Calculated properties

ordered InAs₀.₄Sb₀.₆ [R3m, rhombohedral]
functional: DFT-PBEsol
shear modulus (Hill average): 21.21 GPa
Young's modulus (Hill average): 55.24 GPa
elastic constant C11: 78.31 GPa
elastic constant C12: 33.33 GPa
elastic constant C13: 27.74 GPa
elastic constant C33: 84.95 GPa